Calculated properties

With r2SCAN+rVV10, we obtain for Cs₂YbInI₆ (Fm3̄m) an asymmetry parameter η of the I EFG tensor of 0.02, an unsigned quadrupole coupling constant (QCC) of I of 405 MHz and a maximum iodine nuclear quadrupole resonance (NQR) frequency of 122 MHz.
Calculations on C₆H₇IN₂S (P1̄) with r2SCAN+rVV10 yield a distance to the convex hull of 190 meV atom⁻¹, a cohesive energy of the solid of 4.60 eV per atom, a theoretical density of 2.16 g/cm3 and a heat of formation with spin-orbit effects included of -0.080 eV per atom.
With r²SCAN, we obtain for Zr₂NbPt₉ (P4/mmm) a site-projected magnetic moment of Nb of 0.21 μ_B.
With r²SCAN, we obtain for the 121Sb Mössbauer effect in CuSnSbS₄ (Imma) an isomeric shift of Sb referred to InSb of -8.80 mm/s, an eQV_zz(Sb) of 1.28 mm/s, a Vzz at the Sb nucleus of -2.91 ×10²¹ V/m² and an asymmetry parameter η of the Sb EFG tensor of 0.31.
Calculations on Nb₆AuIn (Pm3̄) with r²SCAN yield a formation energy from the elements of -0.08 eV per atom.
Calculations on Ba₂Ag₂Ga₃ (C2/m) with r²SCAN yield a Vzz at the Ba nucleus of 7.91 ×10²¹ V/m², an asymmetry parameter η of the Ba EFG tensor of 0.70, an unsigned quadrupole coupling constant (QCC) of Ba of 45.1 MHz, a maximum barium nuclear quadrupole resonance (NQR) frequency of 24.3 MHz, a Vzz at the Ag nucleus of 12.3 ×10²¹ V/m² and an asymmetry parameter η of the Ag EFG tensor of 0.42.
With r²SCAN, we obtain for Ba₂BiCu₄O₈ (Cmmm) an elastic stiffness C11 of 264 GPa, an elastic stiffness C12 of 82.7 GPa, an elastic stiffness C13 of 103 GPa, an elastic stiffness C22 of 160 GPa, an elastic stiffness C23 of 60.9 GPa and an elastic stiffness C33 of 179 GPa.
Calculations on RaAtF (P4/nmm) with HSE06 yield a theoretical band-gap energy of 4.15 eV.